DFT results

Sb_Mo in free-standing monolayer 2H-MoSe$_2$ by dielectric-dependent range-separated hybrid r2SCAN -> highest accessible stable charge state q 1 e, lowest stable charge state -1 e
substitutional Ga at the Co site 0.9 Å below the Co/Si-terminated CoSi(100) surface, Ga moves off-site on relaxation by rev-vdW-DF2 (remark: this method missed its lab check on pure metals; the clean slab may be magnetic) -> E$_{sub}$ (Ga from GaH$_3$(g) − 3/2 H$_2$(g), Co to FM bulk Co) -0.81 eV
a-In-Zn-O (In:Zn = 1:5) containing an O_i defect, at a site where it rests at charge 0 as a peroxide ion, with O bonded to In at 2.13 Å, In at 2.44 Å, and O bonded to Zn at 1.97 Å, Zn at 2.07 Å, In at 2.22 Å, Fermi level at the conduction band minimum, against ½O2 by HSE06 (relaxed in HSE06) (remark: a learned potential made the glass; not checked against measurements, and a related check on crystals missed; one site in one model) -> defect formation energy E^f[X^q] for q = 0 0.84 eV, defect formation energy E^f[X^q] for q = -2 -1.14 eV
ZnCl$_2$ (bulk) in Pna21, etch reaction ZnCl2(s) + 2 N2H4(g) → ZnCl2(N2H4)2(g) by RPBE//r2SCAN+rVV10 (remark: only r2SCAN+rVV10 has a lab check's verdict) -> ΔE$_{rxn}$ per atom removed (overall reaction) -0.79 eV
AlSb, As incorporated on the Sb sublattice (As$_{\mathrm{Sb}}$), with 1 × 10²⁰ cm⁻³ of charge-neutral defects by r2SCAN + T-matrix and Boltzmann transport (remark: this method missed its lab check) -> κ$_{lat}$ at room temperature with the defects modeled as pure mass disorder 43.2 W/m-K, lattice thermal conductivity κ$_L$ at room temperature including only the force-constant perturbation of the defect 51.5 W/m-K
borophosphosilicate glass with three B and two P to 14 Si (modelled as Si28B6P4O75), reaction B-O + HCl → B-Cl + H-O of one molecule with one B-O bond, at one 1.38 Å bond picked as typical, with the attacked B bonded to 3 O, and the leaving O to 1 B and 1 P at an angle of 142° to the bond by PBE0-D3(BJ) on r2SCAN+rVV10 geometries (remark: barely checked against measurements; the glass is a bond-switching model; probably about 0.2 eV too low, to judge by coupled cluster on molecules) -> transition state energy E$_{TS}$ (referenced to the free gas and pristine glass) 1.57 eV, reaction barrier measured from the molecule's most stable state beside the bond 1.72 eV
polar orthorhombic (Pca21) ZrO2 with Ce on 6.25% of the cation sites, (111) film at 0% biaxial strain, one quasi-random Zr30Ce2O64 cell by r2SCAN+rVV10 -> average Bader charge of Ce 2.41 e, average Bader charge of Zr 2.69 e, average Bader charge of O -1.34 e
surface reaction Mo(NH$_2$)Cl$_2$(ads) → Mo(NH$_2$)Cl(ads) + Cl(ads) on the Mo/N-terminated (001) plane of β-Mo$_2$N by harmonic transition-state theory on RPBE//rev-vdW-DF2 -> log10 k$_{fwd}$ (s⁻¹) at 200 °C 12.4, log10 k$_{fwd}$ (s⁻¹) at 300 °C 12.5, log10 k$_{fwd}$ (s⁻¹) at 400 °C 12.5
elementary step CH$_3$Br* → CH$_3$* + Br* at the N/Ti-terminated (100) surface of TiN by RPBE//rev-vdW-DF2 (remark: the reactant is unbound in this method, so this means little) -> activation barrier relative to the adsorbed reactant 0.37 eV
amorphous 1:4:1 indium-gallium-zinc oxide, O atom (neighbours Ga at 1.86 Å (which has 5 O), Ga at 2.05 Å (5 O), In at 2.13 Å (5 O); 1.92 Å from the defect) at an O vacancy (charge +2; the missing O was bonded to 3 Ga; nearest metals Ga at 1.8 Å, Ga at 2.1 Å, Ga at 2.3 Å, In at 2.8 Å and Ga at 3.3 Å) by DFT-r2SCAN (remark: not checked against measurements; a learned potential made the glass; includes a lasting rearrangement of the glass; without the cell's charged background, about 0.2 eV higher per unit of positive charge; with the core hole its sign may differ) -> initial-state contribution to the O 1s binding energy shift from the average over O atoms in the defect-free film 0.07 eV, initial-state ΔBE(O 1s) vs. the same atom without the defect 0.82 eV
an adlayer of CoCp on Co(0001), 0.85 nm² cell by r2SCAN+rVV10//rev-vdW-DF2 (remark: not checked against measurements) -> ΔE$_f$ per adsorbate at 1.2 nm^-2 vs. Co(s), CH$_4$(g), H$_2$(g), mean 5.82 eV
single gas-phase pair of neutral Cu and Mo atoms, lowest potential curve found, separated-atom asymptote set to zero by scalar-relativistic r2SCAN (remark: not checked against measurements) -> interaction energy at a separation of 1.3 Å 29.32 eV, interaction energy at a separation of 1.4 Å 18.28 eV, interaction energy at a separation of 1.5 Å 11.16 eV, interaction energy at a separation of 1.6 Å 6.549 eV, interaction energy at a separation of 1.8 Å 1.558 eV, interaction energy at a separation of 2 Å -0.567 eV